First-principles data

Li3LuAs2 (C2/m)
functional: WC
atomic volume: 17 Å^3/atom

selenium disulphide (C2), under uniaxial strain of +1.5% in the [010] direction
functional: r2SCAN+D3(BJ)
atomic volume: 26 Å^3/atom